First-principles data

## ErGa<sub>4</sub>Ti<sub>2</sub> in No. 139
r2SCAN results
percent change in lattice parameter a per 1% change in volume: 0.29
linear strain along c (%) per 1% increase in volume: 0.42

## LiTaO<sub>3</sub> (lithium tantalate) in No. 167
r2SCAN results
percent change in lattice parameter a per 1% change in volume: 0.36
linear strain along c (%) per 1% increase in volume: 0.28

## Cu<sub>3</sub>PS<sub>4</sub> (copper thiophosphate) in No. 121
r2SCAN results
percent change in lattice parameter a per 1% change in volume: 0.34
linear strain along c (%) per 1% increase in volume: 0.32

## Au<sub>2</sub>Mn in No. 139
r2SCAN results
percent change in lattice parameter a per 1% change in volume: 0.40
linear strain along c (%) per 1% increase in volume: 0.19

## Ba<sub>2</sub>Cu<sub>3</sub>O<sub>6</sub>Tm in No. 123
r2SCAN results
percent change in lattice parameter a per 1% change in volume: 0.17
linear strain along c (%) per 1% increase in volume: 0.66

## Ba<sub>3</sub>Cu<sub>2</sub>O<sub>10</sub>PtY<sub>2</sub> in No. 12
r2SCAN results
percent change in lattice parameter a per 1% change in volume: 0.21
percent change in lattice parameter b per 1% change in volume: 0.31
linear strain along c (%) per 1% increase in volume: 0.44

## CaGe<sub>2</sub>MgO<sub>6</sub> in No. 15
r2SCAN results
percent change in lattice parameter a per 1% change in volume: 0.29
percent change in lattice parameter b per 1% change in volume: 0.45
linear strain along c (%) per 1% increase in volume: 0.34

## Dy<sub>6</sub>FeTe<sub>2</sub> in No. 189
r2SCAN+rVV10 results
percent change in lattice parameter a per 1% change in volume: 0.28
linear strain along c (%) per 1% increase in volume: 0.43

## Rh<sub>4</sub>Si<sub>3</sub>Sr in No. 123
r2SCAN results
percent change in lattice parameter a per 1% change in volume: 0.17
linear strain along c (%) per 1% increase in volume: 0.67

## AlC<sub>2</sub>Zr<sub>3</sub> MAX phase
r2SCAN results
percent change in lattice parameter a per 1% change in volume: 0.30
linear strain along c (%) per 1% increase in volume: 0.40

## mawsonite Cu<sub>6</sub>Fe<sub>2</sub>S<sub>8</sub>Sn
r2SCAN results
percent change in lattice parameter a per 1% change in volume: 0.33
linear strain along c (%) per 1% increase in volume: 0.33

## alpha-zinc metaphosphate
r2SCAN results
percent change in lattice parameter a per 1% change in volume: 0.36
percent change in lattice parameter b per 1% change in volume: 0.46
linear strain along c (%) per 1% increase in volume: 0.19

## GeInS<sub>3</sub> in No. 162
r2SCAN+rVV10 results
percent change in lattice parameter a per 1% change in volume: 0.12
linear strain along c (%) per 1% increase in volume: 0.77

## theta-dinickel silicide in No. 194
r2SCAN results
percent change in lattice parameter a per 1% change in volume: 0.28
linear strain along c (%) per 1% increase in volume: 0.43

## BaCuO<sub>2</sub> (barium cuprate) in No. 63
r2SCAN results
percent change in lattice parameter a per 1% change in volume: 0.60
percent change in lattice parameter b per 1% change in volume: 0.12
linear strain along c (%) per 1% increase in volume: 0.29

## OSiTi<sub>3</sub> in No. 63
r2SCAN results
percent change in lattice parameter a per 1% change in volume: 0.44
percent change in lattice parameter b per 1% change in volume: 0.35
linear strain along c (%) per 1% increase in volume: 0.22